First-principles data

H-Si(111) surface with each top Si atom singly terminated, etch step (*Si)Si(OH)3 + HCl(g) → *SiH + SiCl(OH)3(g) (HCl breaking the last Si-Si back bond), 1.15 nm² supercell by HSE06-D3(BJ)//r2SCAN+rVV10 (remark: its k-points omit Γ, so the gap may be too wide) → theoretical gap of the thin slab with its surface states (before the step) 1.85 eV, highest occupied level of the slab (before the step, relative to vacuum) -5.28 eV, lowest unoccupied level of the slab (before the step, relative to vacuum) -3.43 eV, theoretical gap of the thin slab with its surface states (at the transition state) 1.86 eV, theoretical gap of the thin slab with its surface states (after the step, with any gaseous product gone) 1.85 eV, highest occupied level of the slab (after the step, with any gaseous product gone, relative to vacuum) -5.27 eV